Simulation summary

r2SCAN molecular dynamics gives a recoiling Se atom in WSe2 (2H polytype, bonded to 3 W, 150-atom cell at 0 K, at r2SCAN+rVV10's lattice, kicked along [0.8 -1 0.2 -0.14], 60° from pointing at a bonded neighbour, on a line that passes 1.5 Å from the Se atom 3.0 Å ahead, one trajectory after a recoil of 15.7 eV) (remark: may be off, as a trajectory didn't conserve energy well) a displacement of the primary knock-on atom from its lattice site at 62.92 fs of 2.80 Å, a displacement of the primary knock-on atom from its lattice site at 91.9 fs of 3.55 Å, a displacement of the primary knock-on atom from its lattice site at 141.38 fs of 3.90 Å, a displacement of the primary knock-on atom from its lattice site at 209.96 fs of 3.69 Å, a displacement of the primary knock-on atom from its lattice site at 314.96 fs of 3.49 Å and a displacement of the primary knock-on atom from its lattice site at 464.96 fs of 3.72 Å.
r2SCAN molecular dynamics predicts that the N recoil in Si$_2$N$_2$O (disilicon dinitride oxide) (Si2N2O-type structure (a > b > c), 3 Si neighbours, 200 atoms, 0 K, knock-on launched ≈3° from [010], 26° off the nearest bonded-neighbour direction, 0.6 Å impact parameter with the N atom 2.8 Å ahead, single 27.1 eV recoil) has a displacement of the primary knock-on atom from its lattice site at 292.87 fs of 1.53 Å.